| crystal | space group | theory | avg. Bader vol. (Bi) [Å3] | avg. Bader vol. (Ti) [Å3] | avg. Bader vol. (Mo) [Å3] | avg. Bader vol. (O) [Å3] |
|---|---|---|---|---|---|---|
| Bi$_6$Ti$_3$MoO$_{18}$ (bismuth titanium molybdenum oxide) | P1 | r2SCAN | 17.9 | 7.2 | 8.6 | 12.8 |